Calculations on Li3Ce2TiSe6 (space group C2/m) with HSE06 yield a calculated energy band gap of 2.05 eV.

With r2SCAN, we obtain for Cu5AlP (space group P4/mmm) a calculated energy band gap of 0.00 eV.

Calculations on calcium zincate (CaZn2(OH)6·2H2O) with r2SCAN yield a calculated energy band gap of 4.09 eV.

Calculations on FeNi2Zn (space group Cmmm) with HSE06 yield a calculated energy band gap of 0.00 eV.

Calculations on Mg2PSe (space group Cmmm) with r2SCAN yield a calculated energy band gap of 1.65 eV.

With HSE06, we obtain for Sr2AgAuBi2 (space group P-6m2) a calculated energy band gap of 0.00 eV.

Calculations on Rb2Tl2Se3 (space group C2/m) with HSE06 yield a calculated energy band gap of 0.68 eV.

With r2SCAN, we obtain for Sr2Pt3Zn4 (space group Cmce) a calculated energy band gap of 0.00 eV.

With HSE06, we obtain for NaCo2CrF8 (space group Cmmm) a calculated energy band gap of 4.12 eV.

Calculations on Ni12IrZn3 (space group P4/mmm) with r2SCAN yield a calculated energy band gap of 0.00 eV.

With r2SCAN, we obtain for TlUOsO6 (space group Imma) a calculated energy band gap of 0.58 eV.

With HSE06, we obtain for MnSiPO (space group Pmc2_1) a calculated energy band gap of 0.46 eV.